Computed values

compound & symmetry & system & method & median free path of the heat carriers [nm] & thermal-conductivity-weighted median phonon group velocity [km/s] & τ$_{median}$ of heat-conducting phonons [ps] \\
\hline
Y$_{2}$RuO$_{6}$ & No. 14 & at 300 K & DFT-r2SCAN & 34 & 2.7 & 9.9 \\
O3-type sodium chromium disulfide & - & at 600 K & DFT-r2SCAN & 8.4 & 3.2 & 2.4 \\
pyrochlore indium germanate & - & at 300 K & DFT-r2SCAN & 6.0 & 3.6 & 1.5 \\
BaCo(PO$_{4}$)$_{2}$ & No. 148 & at 600 K & r2SCAN+U & 6.0 & 2.8 & 2.5 \\